Computed values

Formula & Space group & System & Theory & Result \\
\hline
ScNi2TaO6 & R3 & - & CAM-B3LYP & stiffness matrix element C33 300.6 GPa; stiffness matrix element C44 95.00 GPa; largest local spin magnetic moment μ_spin 1.724 Bohr magnetons; Hill-averaged Poisson ratio 0.300; longitudinal acoustic velocity (polycrystalline average) 6.888 km/s; S-wave velocity of the polycrystalline material 3.683 km/s \\
Ti4PdCu & P4/mmm & in the Zr4PdCu lattice & DFT-r2SCAN & average distance from each atom to its closest neighbor 2.937 Å; avg. NN distance at the Ti site (13 neighbors) 3.108 Å \\